Computed values

| Crystal | Symmetry | System | Functional | Remark | Result |
|---|---|---|---|---|---|
| Ga6P2As3Sb | Pmm2 | neutral Ga vacancy (site 3 of 4), 24-atom cell | TM | - | calculated largest gap near EF 0.528 eV; calculated gap between the highest occupied and lowest unoccupied levels 0.000 eV |
| TiAl2Br8 | #15 | - | HISS | doubtful | calculated largest gap near EF 4.066 eV |